Simulation summary

- A15 Cr3Ir, Mg_Ir defect, Mg doping level: 25%: PBEsol electronic DOS in a window of about ±0.4 eV centered on the Fermi energy 1.180 states/eV per atom
- ZrNb2N (P4/nmm): SG4 electronic DOS in a window of about ±0.4 eV centered on the Fermi energy 0.766 states/eV per atom